With r2SCAN + harmonic transition-state theory, we obtain for N(i) diffusion in MoP (P-6m2) (in the fastest direction, within the (001) plane, under 1 bar each of NH3 and H2, as if the solution stayed dilute and no compound formed) (remark: not checked against measurements) a log10 P (permeability in atoms/m/s, T = 100 °C) of -49.5, a log10 P (permeability in atoms/m/s, T = 400 °C) of -16.9 and a log10 P (permeability in atoms/m/s, T = 800 °C) of -1.5.
With r2SCAN + Landauer transport, we obtain for B solute at the Σ9 (114)[1-10] STGB in fcc Rh (interstitial, 0.82 solute atoms per nm²) (remark: this method missed its lab check on pure metals' clean boundaries; may not be converged) a segregation-induced change in GB specific resistance of 0.020 fΩ m², a specific resistance of 0.430 fΩ m², a R̄ of 50.5 % and a G/A (Landauer) of 1.175 ×10¹⁵ S/m².
Calculations on Co diffusion along the (10-11)[1-210] symmetric tilt grain boundary in hcp Ru with r²SCAN (remark: this method missed its lab check) yield a diffusion activation energy along [1-210], including any defect formation of 3.92 eV, a diffusion activation energy along [10-1-2], including any defect formation of 4.51 eV, a change in diffusion activation energy from bulk to boundary (direction of lowest activation energy) of -0.88 eV and a Q_gb,min − Q_bulk + E_seg of -1.30 eV.
Calculations on a two-layer ZrSSe on ZrSe2 heterostructure in the AbC CaB stacking, with S-Zr-Se sequence from the bottom in the top layer (sites lettered from the bottom, anions in capitals, strained to a common lattice) with rev-vdW-DF2 (remark: not checked against measurements) yield an electrostatic potential difference (vacuum above minus vacuum below) of -65.6 mV.
Calculations on the SiH3N(CH3)2* → SiH2N(CH3)2* + H* step on Si-terminated NiSi2(111) at a PF3 precoverage of 1.7 nm⁻² (1.15 nm² cell) with rev-vdW-DF2 (remark: the barrier may be too high, as the path starts above the reactants' lowest state; the saddle has no imaginary mode on a rigid slab) yield a Si–H distance in the transition state, breaking bond of 1.60 Å, a total net Bader charge of the adsorbed species in the TS geometry of -0.34 e and a change in forward activation energy on including zero-point energy of -0.06 eV.
Calculations on an In dangling bond (backed by two As and two O) with Si in place of the In near the interface of Al2O3 on In-terminated InAs(001) (1.0 Å into the InAs from interface 1, the upper cation-terminated (001) face of InAs against Al2O3) with TASK (remark: one site in one model; shallow levels aren't counted) yield a charge state stable throughout the band gap of InAs of 2 e.
With PBEsol (partly with r2SCAN force constants) + T-matrix, we obtain for Sb on C's site in 3C-SiC (F-43m) (charge +1) (remark: not checked against measurements; the defect's scattering is probably a little low; a charged defect's resonance can depend on the cell's size) a lowest frequency of resonant phonon scattering, identified from phase shifts, sharp or broad of 3.8 THz.
With optB88-vdW on rev-vdW-DF2 geometries, we obtain for an ordered monolayer of the carboxylic acid C12H24O3 (R-COOH → RCOO* + ½ H2, R = 11-hydroxyundecyl) on clean aluminum (111) surface (4.84 molecules per nm², 1 per cell) (remark: not checked against measurements; a thicker slab binds a little more weakly) a reaction energy per molecule relative to the uncoated surface and gas-phase molecules (negative = favorable) of -3.22 eV.
Calculations on the reaction NH2(surface) + 1/2 Cl2(g) → Cl(surface) + 1/2 N2(g) + H2(g) on Cl-substituted GaN(0001) (1.0 NH2 replaced per nm², top Ga initially 75% NH2-capped and 25% NH3-capped) (1.05 nm² cell) with r2SCAN+rVV10 (remark: not checked against measurements; the polar slab has an unscreened field) yield a mean energy of reaction for building up this coverage from zero of -1.30 eV.
Calculations on the etch step *Hf + *OH + HF(g) → *Hf-F + H2O(g) (HF turning OH into H2O) on monoclinic HfO2(001) after amination, with 3.8 bridging NH2 and 3.8 bridging OH per nm² (1.06 nm² cell) with rev-vdW-DF2//r2SCAN+rVV10 (remark: not checked against measurements; a higher saddle may lie on the way; other bonds change too; the path doesn't form the gaseous product; the surface is metastable, as it has a lower form) yield an overall activation barrier including product desorption (maximum energy increase from any state to a subsequent one) of 0.27 eV.
Calculations on Bi diffusion by exchange with a vacancy in TaSi2 (P6222) (on Si's site, paired with a vacancy of Si, rich limits set by the pure elements or spontaneous vacancies, ignoring other compounds) with r²SCAN (remark: this method missed its lab check; diffusion in real samples may be far faster) yield a diffusion activation energy at the equilibrium vacancy concentration under Ta-rich conditions of 1.78 eV and a diffusion activation energy at the equilibrium vacancy concentration under Si-rich conditions of 2.47 eV.
With transition-state theory on r2SCAN+rVV10, we obtain for the reaction S-S + H2O → S-OH + H-S of one molecule with one S-S bond in amorphous GeS2 (at one 2.05 Å bond picked as typical, with the attacked S bonded to 1 S and 1 Ge, and the leaving S to 1 S and 1 Ge at an angle of 101° to the bond) (remark: not checked against measurements; a learned potential made the glass; the highest of 2 saddles; no tunnelling or back reaction) a log10 of the pre-exponential factor in s⁻¹ at 900 °C, including the zero-point contribution of 12.5.
With RPBE-D3(0) on r2SCAN+rVV10 geometries, we obtain for a single Si atom on free-standing monolayer h-BN with a four-atom hole (one N and its three neighbours) whose 6 edge atoms are each terminated by one H (remark: r2SCAN+rVV10 missed the one such barrier measured; partly strain, at r2SCAN+rVV10's lattice constant) a TS energy for crossing the sheet (free-atom reference) of 0.49 eV and an E_TS for crossing the sheet vs an adatom on the pristine sheet of 1.15 eV.
Calculations on a ZrSSe (Se-Zr-S from the bottom) on SnSe2 bilayer in AbC AbC stacking (sites lettered from the bottom, anions in capitals, strained to a common lattice) with LDA (remark: not checked against measurements) yield a perpendicular distance between facing atomic planes of neighbouring layers of 2.804 Å, an electrostatic potential difference (vacuum above minus vacuum below) of 85.1 mV, a frequency of the shearing vibration between rigid layers of 19.5 1/cm and an ω_LBM (rigid layers) of 35.9 1/cm.
With RPBE ΔSCF on r2SCAN+rVV10 geometries, we obtain for an N atom (in C6H18N3Si; bonded to 2 C and Si; N-C 1.45 Å, N-Si 1.72 Å) of reacted SiH(NMe2)3 (split into C6H18N3Si (on Si) and H (on Ni)) on NiSi(010) (clean surface, Pnma indexing, b = shortest axis) (coverage 0.89 per nm²) (remark: not checked against measurements; the thin slab distorts; the surface is metastable, as it has a lower form; other products may be lower; the hole is probably overscreened in this small cell) a N 1s CLS (ref.: N bonded to 2 C and Si in SiH(NMe2)3 gas, WF of adsorbate-free surface added) of 0.04 eV.
Calculations on the reaction Sc(acac)3* → Sc(CH3C(O)CHC(CH2)O)(acac)2* + H* on Al/Sc-terminated Al3Sc(111) precovered with 3.4 C2H5 per nm² (2.03 nm² cell, acac: acetylacetonate) with r2SCAN+rVV10//rev-vdW-DF2 (remark: the same calculation in rev-vdW-DF2 missed its lab check on clean surfaces' barriers; the layer rearranges into a higher form than its reference, and a lower one may exist) yield an E_TS − E_IS, with the adsorbed reactant as initial state of 1.12 eV.
Calculations on an added Cl atom (bonded to 3 Ti at 2.46 to 2.60 Å and 2 Zr at 2.49 to 2.53 Å; 1.6 Å into the orthorhombic Hf0.5Zr0.5O2 from the electrode's outer plane that the polarization points towards) at Cl on O's site (1.6 Å into the orthorhombic Hf0.5Zr0.5O2 from the electrode's outer plane that the polarization points towards) in a stack of TiN(111)/o-Hf0.5Zr0.5O2/TiN(111) capacitor with PBEsol ΔSCF on r2SCAN geometries (remark: atoms' shifts narrowly missed their lab check; one small model of the interface; includes a wider rearrangement of the stack; atoms move off their sites; the stack's own moments are left out; the oxide's binding energies are probably too high) yield a Cl 2p3/2 XPS peak position in binding energy (E_F = 0, calibrated to one measured peak) of 201.06 eV.
With rev-vdW-DF2, we obtain for Ge substituting for one Co atom at a depth of 1.9 Å in Co/Si-terminated CoSi2(110) (remark: metastable, as a structure with a displaced host atom lies lower) a z(Ge) − z(top atoms of clean surface) of -1.73 Å, a Ge off-centering distance of 0.20 Å, a distance from the germanium atom to its nearest silicon neighbor of 2.53 Å, a Bader charge of the germanium atom of -0.65 e and a maximum host-atom displacement Δr_max of 0.46 Å.
Calculations on a single S atom inserted into amorphous Ta4N5 (mean over cells, without zero-point energy) with PBEsol on rescaled r2SCAN geometries (remark: not checked against measurements; a most stable site has a host atom moved to another place, and a lower one may have been missed; a site's energy may be too low, if the glass itself settled; a learned potential made the glass) yield an energy of solution per solute atom at the most favorable site with respect to gas-phase triplet S2 of -2.26 eV.
Calculations on a Zn atom (bonded to 4 O; 3.81 Å from the defect) at an O vacancy holding two H (charge 0; as two H on metals; the missing O was bonded to 4 Zn; nearest metals Zn at 2.0 Å, Zn at 2.1 Å, Zn at 2.4 Å, Zn at 2.8 Å and Zn at 2.9 Å) in a-GaZnO (Ga:Zn = 1:5) with HSE06 on r2SCAN geometries (remark: such values missed their lab check; a learned potential made the glass; includes a lasting rearrangement of the glass) yield a ⁶⁷Zn quadrupole coupling constant (C_Q) of 20.4 MHz.
With ωB97X-D3(BJ), we obtain for the reactant-side complex (gas-phase ligand exchange, RhHF5 + AlH3 → RhH2F4 + AlH2F) (quartet) a r(F–Al) for the extra bond linking the two reactants of 1.91 Å, a Mayer bond order of the additional F–Al bond between the two reactants of 0.46, a q_Hirshfeld (first reactant fragment) of -0.11 e and a total spin population on the atoms of the first reactant of 2.03.
Calculations on an O atom (bonded to 3 In; 2.93 Å from the defect) at an O vacancy with one H 3.9 Å away (charge +1; as H on metal; the missing O was bonded to 1 In and 3 Zn; the metals nearest to the vacant site are Zn at 2.0 Å, Zn at 2.1 Å, Zn at 2.4 Å, In at 2.5 Å and In at 3.0 Å) in a-InGaZnO (In:Ga:Zn = 3:1:1) with r²SCAN (remark: such values missed their lab check; a learned potential made the glass) yield a ¹⁷O quadrupole coupling constant (C_Q) of 4.72 MHz and a quadrupole asymmetry parameter η of 0.46.
Calculations on antipolar orthorhombic (Pbca) HfO2 with Al on 12.5% of the cation sites and compensating vacancies on 3.12% of the O sites (clamped to the polar phase's (001) plane at 0% biaxial strain, in its own lowest orientation, one quasi-random Hf28Al4O62 cell) with HSE06 on r2SCAN+rVV10 geometries (remark: not checked against measurements) yield a calculated energy band gap (counting any defect levels) of 5.54 eV.
With ωB97X-D3(BJ), we obtain for gaseous MnCp(CO)2(OH2)⁺ (doublet, cation of: aquadicarbonyl(cyclopentadienyl)manganese) a sum of the C and O Hirshfeld spin populations in each carbonyl ligand of 0.00 and a Hirshfeld spin population on the H2O ligand of 0.03.
Calculations on an O atom (bonded to 4 Zn; 2.64 Å from the defect) at an O vacancy with one H 2.6 Å away (charge -1; as H on metal; the missing O was bonded to 4 Zn; the metals nearest to the vacant site are Zn at 1.5 Å, Zn at 1.6 Å, Zn at 1.8 Å, Zn at 2.1 Å and Zn at 3.5 Å) in a-GaZnO (Ga:Zn = 1:2) with HSE06 on r2SCAN geometries (remark: such values missed their lab check; a learned potential made the glass; metals trap two of the electrons, and in HSE06 such forms are almost never as stable as charge +1) yield a ¹⁷O quadrupole coupling constant (C_Q) of -3.52 MHz.
Calculations on the band of the antisymmetric Mo-N stretch of NH bonded to two Mo and N (mixed with the skeletal bend at NH bonded to two Mo and N; Mo-N stretch of NH2 bonded to Mo and N; one mode per cell) at the reacting site after the step N2H4 → NHNH2* + H* (N2H4 dissociates at a bond to H) on bare Mo(110) (1.1 nm² cell) with rev-vdW-DF2 (remark: such values missed their lab check in r2SCAN+rVV10; the product may have lower forms) yield a harmonic vibrational frequency of 380 1/cm.
Calculations on the transition state of the gas-phase ligand exchange Hf(N(CH3)2)4 + SiH(CH3)3 → HfH(N(CH3)2)3 + Si(CH3)3(N(CH3)2) (singlet path) with ωB97X-D3(BJ) yield a r_Hf–N (breaking bond) of 2.24 Å, a Mayer bond order of the scissile hafnium–nitrogen bond of 0.53, a r_Si–H (breaking bond) of 1.62 Å, a Mayer bond order of the scissile silicon–hydrogen bond of 0.57, a r_Hf–H (forming bond) of 2.08 Å and a Mayer bond order (MBO) of the Hf–H bond being formed of 0.34.
Calculations on a freestanding 1.03-nm-thick (100)-oriented thin film of OsSi (Pm-3m) (7 atomic layers, both faces Si-terminated, 300 K, current along [010]) with RPBE on rescaled r2SCAN geometries (remark: not checked against measurements; functionals differ widely on its moments) yield a ballistic-limit G/W of 12.3 G₀/nm, a G_ballistic/A of 0.917 ×10¹⁵ S/m², an area-normalized ballistic conductance relative to bulk of 2.01 and a conductivity relative to bulk at the same constant relaxation time of 0.780.
Calculations on Cr(i) in cubic Dy2O3 with r2SCAN with HSE06 band edges (remark: a lower state may be missing; a further charge may be stable) yield a minimum stable charge state of 0.00 e.
Calculations on B(Ga)–Zn(Ga) in ZB GaAs (charge -1, atom: B with 4 As at 2.15 to 2.18 Å, part of the defect) with r2SCAN ΔSCF (remark: such values missed their lab check, which had only other elements; one k-point can split like atoms by about 0.3 eV) yield a B 1s core-level binding energy shift relative to substitutional B on the Ga site in charge state 0 of -0.29 eV, an initial-state contribution to the B 1s core-level shift relative to substitutional B on the Ga site in charge state 0 of -0.30 eV and a final-state relaxation contribution to the B 1s BE shift (reference: B on the Ga sublattice at charge 0) of 0.01 eV.
Calculations on an O atom (bonded to 3 Ga at 1.83 to 1.99 Å) in a-InGaO (In:Ga = 1:2) (defect-free, quenched sample 8) with r²SCAN (remark: such values missed their lab check; a learned potential made the glass) yield a ¹⁷O quadrupole coupling constant (C_Q) of 4.77 MHz and a quadrupole asymmetry parameter η of 0.45.
With r2SCAN-D4//ωB97X-D3(BJ), we obtain for the protonolysis reaction TaH3(CH3O)2(g) + H2(g) → TaH4(CH3O)(g) + CH3OH(g) (remark: the same calculation in ωB97M-V missed its lab check on transition metals' reaction enthalpies) a ΔH_rxn at 298 K of 207.3 kJ mol⁻¹.